## gas-phase silylation ScCp2Cl + SiH4 → Sc(SiH3)CpCl + CpH
ωB97M-V//ωB97X-D3(BJ) results
remark: not checked against measurements; the saddle lies below the separated products
activation enthalpy at 298 K (from separated reactants, singlet path): 145.0 kJ/mol

## the reaction Ru(cymene)(chd)* + O* → Ru(cyclo[C(C(CH3)2)CHCHC(CH3)CHCH])(chd)* + OH* on Ru(10-11), chd: 1,3-cyclohexadiene, cymene: p-cymene
harmonic transition-state theory on r²SCAN+rVV10//rev-vdW-DF2 results
remark: the same calculation in rev-vdW-DF2 missed its lab check on barriers; an adsorbate's ring lies on the surface, and has nearly left its metal
log10 of the backward rate constant in s⁻¹ (300 °C, per site at unit coverages): -27.9

## Ga-Zn-O in the amorphous phase (Ga:Zn at. ratio 1:5), H atom (of a hydroxyl; nearest O at 0.990 and 1.70 Å; its O has Zn at 2.00 Å (which has 3 O), Zn at 2.10 Å (4 O), Zn at 2.20 Å (5 O)) at interstitial H (charge -1; as a hydroxyl; nearest metals Zn at 2.3 Å, Zn at 2.4 Å, Zn at 2.6 Å, Ga at 2.6 Å and Zn at 2.6 Å)
HSE06 on r²SCAN geometries results
remark: such values missed their lab check, which had only other elements; a learned potential made the glass; metals trap two of the electrons, and in HSE06 such forms are almost never as stable as charge +1; includes a lasting rearrangement of the glass
quadrupole coupling C_Q of ²H: 0.216 MHz
field-gradient asymmetry η: 0.02

## α-cristobalite SiO2(101) slab with 4.9 single Si–OH groups per square nanometer of surface, reaction O-GeH3* + NH3 → O-GeH2(NH2)* + H2 (co-reactant's ligand exchange; following O-H* + Ge2H6 → O-GeH3* + GeH4; the grafted Ge is bonded to one O of the surface; GeH3 = germyl), calculated in a cell of 1.63 square nanometers
transition-state theory on HSE06-D3(BJ)//r²SCAN+rVV10 with a ωB97M-V cluster correction results
remark: r2SCAN+rVV10 missed its lab check on barriers
log10 of the rate constant of crossing the barrier in s⁻¹ (from the adsorbed state, 300 °C): -5.6
log10 of the rate constant of crossing the barrier in s⁻¹ (from the adsorbed state, 400 °C): -3.3

## diamond cubic Si [Fd-3m], interstitial Ti, charge 0, spin 1, about C3v symmetry, nucleus: Si with 4 Si at 2.34 to 2.35 Å, 4.52 Å from the atom with the most spin, mean of 6 alike
HSE06 hybrid DFT results
remark: the ground state is unsure
net spin on the atom (in its Voronoi cell): 0.003 electrons
net s spin on the atom (in its PAW sphere): 0.001 electrons

## tetragonal (P42/nmc) Hf0.5Zr0.5O2 with La on 3.12% of the cation sites and P on 3.12% of the cation sites, stress-free, one quasi-random Hf15Zr15LaPO64 cell
DFT (PBEsol) results
remark: the same calculation in r2SCAN+rVV10 missed its lab check; the tetragonal cell is distorted, and is tetragonal only on average; linear only in small fields
mean static permittivity (at fixed strain): 42.2
lowest principal static permittivity (at fixed strain): 23.6
middle principal static permittivity (at fixed strain): 47.6
highest principal static permittivity (at fixed strain): 55.3

## In-Ga-O in the amorphous phase (In:Ga at. ratio 3:1), Ga atom (bonded to 4 O; to 5 O without the defect; 2.68 Å from the defect) at interstitial H (charge +1; as a hydroxyl; nearest metals Ga at 2.5 Å, In at 2.5 Å, Ga at 2.7 Å, In at 2.7 Å and Ga at 3.0 Å)
r2SCAN meta-GGA results
remark: such values missed their lab check; a learned potential made the glass; includes a lasting rearrangement of the glass
quadrupole coupling C_Q of ⁷¹Ga: 19.5 MHz
field-gradient asymmetry η: 0.55

## the reaction cyclo[C(CH3)CH(SiI2)CHCHCH]* → (MeCp)* + SiI2* on Sc/Si-terminated ScSi(010) (axes c < a < b)
harmonic transition-state theory on r²SCAN+rVV10//rev-vdW-DF2 results
remark: the same calculation in rev-vdW-DF2 missed its lab check on barriers; a reactant or product has no intact minimum
log10 of the forward rate constant in s⁻¹ (200 °C): 8.5
log10 of the forward rate constant in s⁻¹ (300 °C): 9.4
log10 of the forward rate constant in s⁻¹ (400 °C): 9.9

## interstitial O in amorphous In-Ga-Zn oxide (In:Ga:Zn = 1:1:2), at a site where it rests at charge 0 as a peroxide ion, with O bonded to In at 2.17 Å, Zn at 2.25 Å, In at 2.31 Å, and O bonded to Zn at 1.95 Å, In at 2.12 Å
DD-PBE0 results
remark: a learned potential made the glass; not checked against measurements, and a related check on crystals missed; a single hole may be bound too weakly; one site in one model
transition level below conduction band (0/-1): 1.27 eV
transition level below conduction band (-1/-2): 1.98 eV
transition level above valence band (0/-1): 2.18 eV
transition level above valence band (-1/-2): 1.47 eV

## cubic Y2O3 [Ia-3], Co incorporated on the Y sublattice, charge state +2, S = 3, Y site with 6 O neighbors at 2.28 Å on average, approximate C1 symmetry
PBEsol on HSE06 geometries results
remark: a lower, rearranged state exists
net spin on all the Co atoms: 3.08 electrons
net spin on all the O atoms: 2.87 electrons
net spin on all the Y atoms: 0.05 electrons

## outward diffusion of O at the Al/Ru-terminated RuAl(110) surface, the most weakly bound atom of an adsorbed layer of 10.5 O atoms/nm² (8 per cell), with the others left on the surface, from its most stable site 2.15 to 4.3 Å deep to that up to 2.15 Å deep
rev-vdW-DF2 + harmonic transition-state theory results
remark: not checked against measurements
log10 of the rate constant in s⁻¹ (200 °C): 3.7
log10 of the rate constant in s⁻¹ (300 °C): 5.3
log10 of the rate constant in s⁻¹ (400 °C): 6.5

## Ta4N5 [I4/m], dissolved Cr, rich limits set by the pure elements or spontaneous vacancies, ignoring other compounds
r2SCAN meta-GGA results
remark: not checked against measurements; this route is in doubt
equilibrium activation energy of diffusion as an interstitial, from its most stable site (Ta-rich): 4.51 eV
equilibrium activation energy of diffusion as an interstitial, from its most stable site (N-rich): 6.47 eV

## ordered Hf0.5Zr0.5O2 [P-1], Cr at an interstitial site, atomically ordered alloy
r²SCAN with HSE06 band edges results
remark: a lower state may be missing; less sure for a partly filled d or f shell; an unsure finite-size correction; the host's gap may be too narrow
transition level above valence band (+4/+3): 0.96 eV
transition level below conduction band (+4/+3): 4.42 eV
transition level above valence band (+3/+2): 2.34 eV
transition level below conduction band (+3/+2): 3.04 eV

## AlN, Si incorporated on the Al sublattice complexed with the Al vacancy, charge 0, spin 1, about C1 symmetry, nucleus: N with 3 Al at 1.87 to 1.89 Å, with the most spin
HSE06 hybrid DFT results
isotropic ¹⁴N hyperfine coupling a: 14.7 MHz
axial ¹⁴N hyperfine coupling b (A∥ = a + 2b): 18.3 MHz
quadrupole coupling eQVzz/h of ¹⁴N: 5.39 MHz
field-gradient asymmetry η: 0.03
net spin on the atom (in its Voronoi cell): 0.809 electrons
net s spin on the atom (in its PAW sphere): 0.020 electrons

## bare Si0.5Ge0.5(100), with buckled dimers (p(2×2)), reacted XeF2 (split into Xe (with no bond to the surface) and 2 × F (on Si)), coverage 0.82 per nm²
r²SCAN on r²SCAN+rVV10 geometries results
remark: one random arrangement of the alloy; other products may be lower
shift of the vacuum level by the adsorbate (relative to the adsorbate-free surface): 0.22 eV

## first intermediate in the aqueous cleavage of the Si-N bond of SiH(OH)2-NHSiH3 (a cluster model of silicon nitride) by HF2⁻ with NH4⁺, 3 further explicit waters, etchant at 1 mol/L, its parts already together, associative path; at this point: adduct
B3LYP-D4/C-PCM results
Si-N distance (bond to the leaving group): 1.736 Å
Si-F distance (new bond): 1.766 Å
angle between the new bond and the bond to the leaving group: 89 degrees

## tin-doped InSb (F-43m) with a dopant concentration of 9.0×10²⁰ atoms/cm³ (6.25% of the indium replaced), r2SCAN+rVV10 cell dimensions of the dopant-free crystal, periodic dopants in the neutral charge state, local point group -43m
r2SCAN meta-GGA results
remark: not checked against measurements
mean nearest-neighbor distance of Sn: 2.867 Å
displacement of Sn from the lattice site: 0.00 Å
mean nearest-neighbor distance of the replaced atom in the undoped host: 2.824 Å

## Al2SbAs [P-4m2], Nb on Al's site, an ordered alloy
r²SCAN+rVV10 results
distance from the Nb atom to its nearest neighbour, As (charge +1): 2.54 Å
displacement of the Nb atom from the lattice site (charge +1): 0.22 Å
distance from the Nb atom to its nearest neighbour, As (charge 0): 2.59 Å
displacement of the Nb atom from the lattice site (charge 0): 0.13 Å

## gas-phase dissociative ionization e⁻ + Mg(NHMe)(NEtMe) → Mg(NHMe) + NEtMe⁺ (rearranged) + 2 e⁻
B2GP-PLYP-D3(BJ)//ωB97X-D3(BJ) results
remark: not checked against measurements
thermochemical threshold energy at 0 K: 8.11 eV

## β-Si3N4(0001) covered with NH2 (6.0 nm⁻²) and NH (6.0 nm⁻²), band of the Hf-N stretch of N bonded to two C and Hf (mixed with the skeletal bend at N bonded to two C and Hf; one mode per cell) at the reacting site after the step N-Hf(NH2)(NMe2)2* + NH3 → N-Hf(NH2)2(NMe2)* + HNMe2 (earlier: Hf(NMe2)4 binds at N-H and loses NMe2 as HNMe2, then NH3 replaces the grafted group's NMe2 with NH2, releasing HNMe2), cell covering 1.5 square nanometres
DFT (PBEsol) results
remark: such values missed their lab check in r2SCAN+rVV10; another conformer than in r2SCAN+rVV10; the product may have lower forms; less sure, as it couples to atoms that were held
harmonic wavenumber: 512 cm-1

## amorphous-phase Si4O5N2, reaction Si-N + H2 → Si-H + H-N of one molecule with one Si-N bond, for one typical Si–N bond of length 1.73 Å, Si bound to 2 O and 2 N, departing N bound to 3 Si, Si–N–Si angles of 131° and 131° to this bond
r²SCAN+rVV10 results
remark: this method missed its lab check on reaction energies; a learned potential made the glass; the attacked bond doesn't fully break
free energy of reaction (each gas at 1 bar, 25 °C): 2.08 eV
free energy of reaction (each gas at 1 bar, 400 °C): 2.59 eV
free energy of reaction (each gas at 1 bar, 900 °C): 3.28 eV

## scission of the germanium–oxygen bond in Ge(OH)3-OSiH3 (a molecular model for the oxide of SiGe) by H3PO4 in water, 4 additional explicit water molecules, 1 M etchant, associative pathway, not the lowest path found
r²SCAN-D4/SMD//B3LYP-D4 results
remark: this method missed its lab check
Gibbs energy barrier at 25 °C (largest rise from the reactants or any minimum reached first): 49.4 kJ/mol

## the aqueous cleavage of the Ti-O bond of Ti(OSiH3)2(OH)-OSiH3 (a cluster model of a silicate of Ti) by HF2⁻, 3 further explicit waters, etchant at 1 mol/L, a path on which the metal first binds the new group
PBE0-D3(BJ)/SMD//B3LYP-D4 results
remark: this method missed its lab check; the change with temperature is unreliable; rough, as its top isn't a saddle; the metal has fewer neighbors than in many solids, so may react far more easily than its film; the metal may hold too few waters; ωB97M-V's barriers on metals are below measured ones; forms with a further bridge, which can be much lower, were left out
log10 of the Eyring rate per bond in s⁻¹ (80 °C, 1 mol/L of etchant): 6.0

## In-Zn-O in the amorphous phase (In:Zn at. ratio 1:2), O atom (neighbours In at 2.10 Å (which has 5 O), In at 2.16 Å (5 O), In at 2.20 Å (5 O), In at 2.62 Å (6 O); 2.66 Å from the defect) at an O vacancy holding one H (charge +1; as H on metal; the missing O was bonded to 2 In and 2 Zn; nearest metals Zn at 2.0 Å, In at 2.1 Å, Zn at 2.1 Å, In at 2.5 Å and Zn at 2.9 Å)
r2SCAN meta-GGA results
remark: such values missed their lab check; a learned potential made the glass
quadrupole coupling C_Q of ¹⁷O: -1.73 MHz
field-gradient asymmetry η: 0.65